bare Ru(0001) surface, C atom (in C6H5S; bonded to H and 2 C, and to Ru of the surface; C-C 1.43 to 1.44 Å, C-surface Ru 2.55 Å; one of 2 alike) of reacted PhSH (split into C6H5S (on Ru) and H (on Ru)), 0.99 nm⁻² coverage; r2SCAN+rVV10 (remark: other products may be lower); length of the C–H bond 1.09 Å; z − z(top heavy atom of the adsorbate-free surface) 2.2 Å
SiClI(ads) on TaSi2(10-12) with Si termination; RPBE//rev-vdW-DF2 (remark: the same calculation in rev-vdW-DF2 missed its lab check; some starts fell apart, so it may be short-lived); ΔEf [HCl(g)/SiH4(g)/HI(g)/H2(g) reference] -1.34 eV
wurtzite BeO [P63mc], C_O-V_O associate, at the global minimum of its migration energy profile; DFT (PBEsol) (remark: a rival form or path lies close; not checked against measurements); lowest eigenvalue of the elastic dipole tensor in charge state 0 (positive for lattice expansion) 7.5 eV; intermediate eigenvalue of the elastic dipole tensor in charge state 0 (positive for lattice expansion) 14.5 eV; elastic dipole tensor, max. principal value (q = 0, > 0 for expansion) 15.7 eV
amorphous 3:2:1 indium-gallium-zinc oxide, O atom (bonded to 1 In and 2 Ga; 2.62 Å from the defect) at an O vacancy (charge +2; the missing O was bonded to 3 In and 1 Ga; nearest metals Ga at 2.1 Å, In at 2.3 Å, In at 2.4 Å, In at 2.8 Å and Zn at 2.9 Å); HSE06 on r2SCAN geometries (remark: such values missed their lab check; a learned potential made the glass; includes a lasting rearrangement of the glass); electric quadrupole coupling constant C_Q of the O-17 nucleus 4.97 MHz
cubic W [Im-3m], stretched along [111] with all other stress components relaxed to a constant 4 GPa hydrostatic pressure, stress and strain in excess of their hydrostatic values; RPBE; true tensile stress σ at ε = 15% 32.4 GPa; true tensile stress σ at ε = 17.5% 35.5 GPa; true tensile stress σ at ε = 20% 38.0 GPa; true tensile stress σ at ε = 22.5% 39.7 GPa; true tensile stress σ at ε = 25% 40.4 GPa; true tensile stress σ at ε = 27.5% 39.2 GPa
Ge, point defect H_i, net charge -1 e; hybrid DFT (HSE06) (remark: from a small supercell, whose images affect the defect strongly); on-site spring constant k_min of hydrogen in the most compliant direction 2.1 eV/Å²; intermediate principal value of the onsite force-constant tensor Φii of the hydrogen atom 2.1 eV/Å²; on-site IFC of H (stiffest axis) 7.5 eV/Å²
bare (001) surface of C54-TiSi2, intact adsorbed Pt(MeCp)Me3, 0.64 nm⁻² coverage; r2SCAN on r2SCAN+rVV10 geometries (remark: the thin slab distorts; the surface is metastable, as it has a lower form; partly dissociated, with a bond stretched by over 18%; at best metastable, as a reacted form is lower); Φ_(surface+adsorbate) 3.64 eV
4H-CSi [P63mc], point defect B_C, 4H stacking, Q = +1 e, electron spin 1, quasi-cubic (k) C position, symmetry ≈ Cs; hybrid DFT (HSE06) (remark: the ground state is unsure); total spin-up minus spin-down population of the B atoms 0.58 electrons; total spin-up minus spin-down population of the C atoms 1.07 electrons; total spin-up minus spin-down population of the Si atoms 0.34 electrons